threefold-coordinated Si atom with one dangling bond and three N neighbours, near the interface between Si₃N₄ and the polar faces of Al₀.₂₅Ga₀.₇₅N, 5.1 Å inside the a-Si₃N₄ layer, measured from interface 2 with the N-face (0001̄) of Al₀.₂₅Ga₀.₇₅N | TASK (remark: one site in one model; shallow levels aren't counted) | lowest-energy charge state with the Fermi level at the Al₀.₂₅Ga₀.₇₅N valence band edge: 1 e | charge state with the lowest formation energy for EF at the CBM of Al₀.₂₅Ga₀.₇₅N: -1 e
Ga dangling bond (backed by three N) with Si in place of the Ga near the interface of Al2O3 on Al0.25Ga0.75N(0001), 0.8 Å from the Al₂O₃/Ga-face Al₀.₂₅Ga₀.₇₅N(0001) interface (interface 1), on the Al₀.₂₅Ga₀.₇₅N side | TASK (remark: one site in one model; shallow levels aren't counted; the defect moves or rebonds away from this site; its depth differs with its charge) | lowest-energy charge state with the Fermi level at the Al₀.₂₅Ga₀.₇₅N valence band edge: 2 e | charge state with the lowest formation energy for EF at the CBM of Al₀.₂₅Ga₀.₇₅N: 0.00 e